Computed values

Crystal, Symmetry, System, Functional, Remark, Result
Fe₂Ga₃, P-3m1, "(0001)-oriented surface, top layer Ga, then Fe", r2SCAN, -, isotropic surface stress f (tensile positive) 1.8 N/m
V₀.₆₂₅Sn₀.₃₇₅O₂, Cmmm, random substitutional alloy, HSE06, "The cell didn't keep the structure that is given, since the atoms of one kind of site moved 0.21 Å together, so its values are those of a distorted form", theoretical bandgap energy 2.31 eV
CH10AlFN2O6P2, Cmcm, "H vacancy, site 8f at 0 0.52 0.63", r2SCAN+rVV10 with HSE06 band edges, -, zero-phonon transition energy for hole capture by the q = -1 defect 4.04 eV; relaxation energy for hole capture in charge state -1 1.17 eV; avg. phonon energy (h⁺ capture at q = -1) 108 meV; lower bound to the Huang-Rhys S factor for hole capture at a centre in charge state -1 10.8; crossing-point barrier for nonradiative multiphonon hole capture by the center in charge state -1 1.77 eV; luminescence peak if a centre of charge -1 captures a hole radiatively 2.87 eV
Zn₀.₂₅Mg₀.₇₅V₂O₄, I4₁/a, random substitutional alloy, r2SCAN+U, -, average zinc–oxygen nearest-neighbour (NN) separation 1.97 Å; average magnesium–oxygen nearest-neighbour (NN) separation 1.97 Å